DFT results

Crystal & Case & Functional & Remark & Kinetic energy (KE) of the substrate atoms at a simulation time of 0.8 fs [eV] & Kinetic energy (KE) of the substrate atoms at a simulation time of 5.1 fs [eV] & Kinetic energy (KE) of the substrate atoms at a simulation time of 9.3 fs [eV] & Kinetic energy (KE) of the substrate atoms at a simulation time of 14 fs [eV] & Kinetic energy (KE) of the substrate atoms at a simulation time of 18.7 fs [eV] & Kinetic energy (KE) of the substrate atoms at a simulation time of 21.2 fs [eV] \\
\hline
amorphous SiO$_{2}$ (1.4 free OH nm⁻²) & one impact of a neutral 25 eV Ne atom, incident along the normal, aimed at a point 0.1 Å from the highest Si atom, on a line that passes 1.28 Å from O at the top and 1.96 Å from H 0.1 Å above the top, slab at 0 K, depths below the host's highest atom, negative above it & r2SCAN molecular dynamics & the total energy wasn't well conserved; one trajectory, not a mean; a learned potential made the glass & 0.00 & 0.00 & 0.08 & 1.68 & 6.23 & 9.46 \\